When O interstitial at the Ga-core 30° Shockley partial dislocation in cubic GaAs (F-43m, No. 216) (Burgers vector 1/6⟨112⟩, line along ⟨110⟩, glide plane (111), core structure: glide set, with its core atoms paired along the line, one defect per 16.0 Å of line) is calculated with DFT-r2SCAN (remark: this method missed its lab check in Si), the dislocation binding energy of the defect with charge 0, positive if attractive is 1.44 eV. When substitutional Ta on the Si site at the C core of the basal 90° Shockley partial dislocation in hexagonal SiC (P6_3mc, No. 186) (4H polytype, Burgers vector 1/3⟨1-100⟩, line along ⟨11-20⟩, glide plane (0001), core structure: glide set, with the single-period reconstruction, one defect per 12.3 Å of line) is calculated with HSE06 on r2SCAN geometries (remark: the same calculation in r2SCAN missed its lab check in Si), the Eb to the dislocation (Eb > 0 attractive), EF − E_VBM = 0.51 eV is 1.37 eV and the Eb to the dislocation (Eb > 0 attractive), EF − E_VBM = 2.61 eV is 3.22 eV. When substitutional Ru on the Si site at the 90° Shockley partial dislocation in cubic Si (Fd-3m, No. 227) (Burgers vector 1/6⟨112⟩, line along ⟨110⟩, glide plane (111), core structure: glide set, with the single-period reconstruction, one defect per 15.4 Å of line) is calculated with HSE06 on r2SCAN geometries (remark: the same calculation in r2SCAN missed its lab check), the Eb to the dislocation (Eb > 0 attractive), EF − E_VBM = 0.1 eV is 0.77 eV and the Eb to the dislocation (Eb > 0 attractive), EF − E_VBM = 0.98 eV is 1.23 eV. When N_i at the pure screw dislocation, b = (1/2)⟨111⟩, in cubic Nb (Im-3m, No. 229) (1/2⟨111⟩ dislocation, line along ⟨111⟩, one defect every 8.5 Å along the dislocation) is calculated with RPBE on PBEsol geometries (remark: the same calculation in r2SCAN missed its lab check in other metals), the defect–dislocation interaction energy, with attraction counted as positive is 0.16 eV. When substitutional As on the Ga site at the P-core 30° Shockley partial in cubic GaP (F-43m, No. 216) (Burgers vector 1/6⟨112⟩, line along ⟨110⟩, glide plane (111), core structure: glide set, with its core atoms paired along the line, one defect per 15.4 Å of line) is calculated with DFT-r2SCAN (remark: this method missed its lab check in Si), the Eb to the dislocation (Eb > 0 attractive), EF − E_VBM = 0.29 eV is 0.49 eV and the Eb to the dislocation (Eb > 0 attractive), EF − E_VBM = 1 eV is 1.21 eV. When yttrium on the aluminum sublattice at a threading mixed dislocation with b = 1/3⟨11-23⟩ in hexagonal AlN (P6_3mc, No. 186) (b = 1/3⟨11-23⟩, line direction [0001], slip plane (1-100), lowest-energy core found, one defect every 10.0 Å along the line) is calculated with HSE06 on r2SCAN geometries (remark: the same calculation in r2SCAN missed its lab check in Si; may not be converged with the cell's size), the dislocation binding energy of the defect with charge 0, positive if attractive is 2.61 eV. We ran RPBE on PBEsol geometries on Au-site Pt impurity at the 60° dislocation (b = 1/2⟨110⟩) in cubic Au (Fm-3m, No. 225) (b = 1/2⟨110⟩, line direction ⟨110⟩, slip plane (111), defect spacing of 8.7 Å along the line) (remark: the same calculation in r2SCAN missed its lab check in other metals) and found that its defect–dislocation interaction energy, with attraction counted as positive is 0.05 eV. When substitutional Ge on the As site at the As-core 30° Shockley partial in cubic BAs (F-43m, No. 216) (Burgers vector 1/6⟨112⟩, line along ⟨110⟩, glide plane (111), core structure: glide set, with its core atoms paired along the line, one defect per 13.5 Å of line) is calculated with DFT-r2SCAN (remark: this method missed its lab check in Si; includes the potential of a charged line, which depends on the cell), the Eb to the dislocation (Eb > 0 attractive), EF − E_VBM = 0.11 eV is 0.75 eV and the Eb to the dislocation (Eb > 0 attractive), EF − E_VBM = 0.7 eV is 0.75 eV. We ran HSE06 on r2SCAN geometries on Cu substituting for Zn at an a-type threading edge dislocation (TED) in hexagonal ZnO (P6_3mc, No. 186) (Burgers vector 1/3⟨11-20⟩, line along [0001], glide plane (1-100), core structure: 8 ring, one defect per 10.4 Å of line) (remark: the same calculation in r2SCAN missed its lab check in Si) and found that its dislocation binding energy of the defect with charge 0, positive if attractive is 0.71 eV. We ran r2SCAN on PBEsol geometries on Rh on Ir's site at the 1/2⟨110⟩ edge dislocation in Ir (Fm-3m) (Burgers vector 1/2⟨110⟩, line along ⟨112⟩, glide plane (111), one defect per 9.4 Å of line) (remark: this method missed its lab check in other metals) and found that its defect–dislocation interaction energy, with attraction counted as positive is 0.11 eV. We ran HSE06 on r2SCAN geometries on substitutional Si on the Al site at the As-core 90° Shockley partial in cubic AlAs (F-43m, No. 216) (Burgers vector 1/6⟨112⟩, line along ⟨110⟩, glide plane (111), core structure: glide set, with the double-period reconstruction, one defect per 16.1 Å of line) (remark: the same calculation in r2SCAN missed its lab check in Si; includes the potential of a charged line, which depends on the cell) and found that its Eb to the dislocation (Eb > 0 attractive), EF − E_VBM = 0.77 eV is 0.02 eV and its Eb to the dislocation (Eb > 0 attractive), EF − E_VBM = 1.45 eV is 1.55 eV. We ran HSE06 on r2SCAN geometries on interstitial Li at the perfect screw dislocation in InP (F-43m) (Burgers vector 1/2⟨110⟩, line along ⟨110⟩, core structure: glide set, reconstructed with a double period, one defect per 16.7 Å of line) (remark: the same calculation in r2SCAN missed its lab check in Si) and found that its dislocation binding energy of the defect with charge +1, positive if attractive is 0.26 eV. When substitutional Na on the Ga site at a perfect basal ⟨a⟩ screw dislocation in hexagonal GaN (P6_3mc, No. 186) (Burgers vector 1/3⟨11-20⟩, line along ⟨11-20⟩, core structure: shuffle set, in the middle of a six-membered ring, one defect per 12.7 Å of line) is calculated with dielectric-dependent r2SCAN hybrid on r2SCAN geometries (remark: the same calculation in r2SCAN missed its lab check in Si), the dislocation binding energy of the defect with charge -2, positive if attractive is 1.62 eV. We ran HSE06 on r2SCAN geometries on Na interstitial at the Te-core 30° Shockley partial dislocation in cubic ZnTe (F-43m, No. 216) (Burgers vector 1/6⟨112⟩, line direction ⟨110⟩, glide plane (111), lowest-energy core found, one defect per 17.3 Å of line) (remark: the same calculation in r2SCAN missed its lab check in Si; includes the potential of a charged line, which depends on the cell) and found that its dislocation binding energy of the defect with charge +1, positive if attractive is 0.96 eV. When interstitial O at the Sb core of the 30° Shockley partial in GaSb (F-43m) (Burgers vector 1/6⟨112⟩, line along ⟨110⟩, glide plane (111), core structure: glide set, with its core atoms paired along the line, one defect per 17.3 Å of line) is calculated with dielectric-dependent r2SCAN hybrid on r2SCAN geometries (remark: the same calculation in r2SCAN missed its lab check in Si; an electronic state is unsure), the dislocation binding energy of the defect with charge 0, positive if attractive is 0.62 eV. When Ag on Ge's site at the 30° Shockley partial in Ge (Fd-3m) (Burgers vector 1/6⟨112⟩, line along ⟨110⟩, glide plane (111), core structure: glide set, with its core atoms paired along the line, one defect per 16.1 Å of line) is calculated with HSE06 on r2SCAN geometries (remark: the same calculation in r2SCAN missed its lab check in Si; an electronic state is unsure), the dislocation binding energy of the defect with charge -1, positive if attractive is 1.45 eV. We ran RPBE on PBEsol geometries on Y on Ta's site at the 1/2⟨111⟩ screw dislocation in Ta (Im-3m) (Burgers vector 1/2⟨111⟩, line along ⟨111⟩, one defect per 8.5 Å of line) (remark: the same calculation in r2SCAN missed its lab check) and found that its defect–dislocation interaction energy, with attraction counted as positive is 0.36 eV. We ran DFT-PBEsol on W-site Mn at an edge dislocation with b ∥ ⟨100⟩ in cubic W (Im-3m, No. 229) (⟨100⟩(011) slip system, dislocation line along ⟨011⟩, one defect every 8.9 Å along the dislocation) (remark: the same calculation in r2SCAN missed its lab check) and found that its defect–dislocation interaction energy, with attraction counted as positive is 2.02 eV. We ran RPBE on PBEsol geometries on Pt-site S impurity at the 60° dislocation (b = 1/2⟨110⟩) in cubic Pt (Fm-3m, No. 225) (b = 1/2⟨110⟩, line direction ⟨110⟩, slip plane (111), defect spacing of 8.3 Å along the line) (remark: the same calculation in r2SCAN missed its lab check in other metals) and found that its defect–dislocation interaction energy, with attraction counted as positive is 1.20 eV.